DFT results

At the r²SCAN on r²SCAN+rVV10 geometries level, an S atom (bonded to H and C, and to Hf of the surface; donating an H bond to O) of intact adsorbed MeSH on pristine (-111) facet of m-HfO2 (θ = 0.76 nm⁻²) (remark: at best metastable, as a reacted form is lower) shows a ground-state partial charge on S from Bader analysis of -0.17 e, a final-state partial charge on S from Bader analysis, including the charge of the core hole of -0.12 e and an extra electrons in the adsorbate's Bader volumes with the core hole relative to the ground state (overestimate of charge transfer) of 0.24.

According to r²SCAN on r²SCAN+rVV10 geometries, an N atom (in C6H17N3Zr; bonded to 2 C and Zr; one of 2 alike) of the adsorbed product of the step O-Zr(NMe2)3* + O → O-Zr(NMe2)2(NMeCH2)* + OH (earlier: Zr(NMe2)4 binds at O-H and loses NMe2 as HNMe2) on hydroxylated α-cristobalite SiO2(101) (single silanols, 4.9 OH/nm²) (θ = 0.61 nm⁻²) (remark: the product may have lower forms) has a ground-state partial charge on N from Bader analysis of -1.28 e, a final-state partial charge on N from Bader analysis, including the charge of the core hole of -1.21 e, an extra electrons in the adsorbate's Bader volumes with the core hole relative to the ground state (overestimate of charge transfer) of 0.11 and a peak-to-peak variation of the initial-state nitrogen 1s shift among like atoms of 0.19 eV.